Calculated properties

[DFT-PBEsol] 6-atom Ta cluster on bare β-Mo2N(001) (remark: the same calculation in r2SCAN+rVV10 missed its lab check; reactions weren't searched for, so a lower one may exist): energy difference E(surface bonds broken) − E(lowest intact form) = -0.58 eV